First-principles data

YNbN2 (P63/mmc, no. 194) (+4.5% biaxial strain in the (0001) plane) was studied in optB86b-vdW, where its E_strained − E_unstrained equals 71.51 meV per atom and its average in-plane stress (tensile positive) equals 19.95 GPa. Li2HgSiSe2Te2 (Fmm2, no. 42) (+2.4% shear strain between [010] and [100]) was studied in DFT-r2SCAN, where its E_strained − E_unstrained equals 0.443 meV per atom and its shear stress σs equals 0.218 GPa. Within r2SCAN+rVV10, GeSb2S2Te2 (R3m, no. 160) (+2.4% shear strain between [11-20] and [0001]) is found to have an E_strained − E_unstrained of 1.054 meV per atom and a shear stress σs of 0.509 GPa. Y2CoRu3P4 (C222, no. 21) (+2% biaxial strain in the (001) plane) was studied in PET-OMat-S (machine-learned potential), where its E_strained − E_unstrained equals 10.61 meV per atom and its average in-plane stress (tensile positive) equals 5.161 GPa. rhombohedral antimony telluride (+0.8% uniaxial strain along [1-100]) was studied in r2SCAN+D3(BJ), where its E_strained − E_unstrained equals 0.364 meV per atom and its applied uniaxial stress (σ > 0 for tension) equals 0.453 GPa. Within PET-MAD-S 1.6 (machine-learned potential), ScAlN2 (R3m, no. 160) (+3% uniaxial strain along [0001], other dimensions held) is found to have an E_strained − E_unstrained of 11.68 meV per atom and an applied uniaxial stress (σ > 0 for tension) of 9.938 GPa. Within BEEF-vdW, InAlCl6 (C2, no. 5) (+1% biaxial strain in the (001) plane, other dimensions held) is found to have an E_strained − E_unstrained of 0.805 meV per atom and an average in-plane stress (tensile positive) of 0.704 GPa. Within MEAM (force field), MoPt4 (I4/m, no. 87) (+0.5% biaxial strain in the (001) plane) is found to have an E_strained − E_unstrained of 0.605 meV per atom and an average in-plane stress (tensile positive) of 1.275 GPa. CdHg2Zn2Se5 (R3m, no. 160) (+3.6% biaxial strain in the (0001) plane, other dimensions held) was studied in DFT-r2SCAN, where its E_strained − E_unstrained equals 23.92 meV per atom and its average in-plane stress (tensile positive) equals 3.710 GPa. Within DFT-PBEsol, HfTiRuPtSb2 (Cc) (+2.4% uniaxial strain along [010]) is found to have an E_strained − E_unstrained of 6.065 meV per atom and an applied uniaxial stress (σ > 0 for tension) of 4.129 GPa. Within BLYP+D3, cubic dicalcium stannide (Fm-3m, no. 225) (+2% uniaxial strain along [001]) is found to have an E_strained − E_unstrained of 2.347 meV per atom and an applied uniaxial stress (σ > 0 for tension) of 1.083 GPa. MgCdSSe (Pmm2, no. 25) (+1.6% biaxial strain in the (010) plane, other dimensions held) was studied in BEEF-vdW, where its E_strained − E_unstrained equals 4.047 meV per atom and its average in-plane stress (tensile positive) equals 1.652 GPa. Within DFT (LDA), zinc telluride (+0.8% uniaxial strain along [111]) is found to have an E_strained − E_unstrained of 0.398 meV per atom and an applied uniaxial stress (σ > 0 for tension) of 0.571 GPa. α-cristobalite SiO2 (P41212) (+2% biaxial strain in the (110) plane) was studied in PET-MAD-S 1.6 (machine-learned potential), where its E_strained − E_unstrained equals 1.660 meV per atom and its average in-plane stress (tensile positive) equals 0.859 GPa. InGa6As5Sb2 (Imm2, no. 44) (-2% biaxial strain in the (001) plane) was studied in DFT-PBEsol, where its E_strained − E_unstrained equals 6.285 meV per atom and its average in-plane stress (tensile positive) equals -2.057 GPa. barium cyanamide (R-3m, no. 166) (+1% biaxial strain in the (0001) plane) was studied in DFT-r2SCAN, where its E_strained − E_unstrained equals 0.684 meV per atom and its average in-plane stress (tensile positive) equals 0.700 GPa.